With HSE06 hybrid DFT, we obtain for BeHg₃TeS₃ (space group R3m) a volume of 24.7 Å³/atom.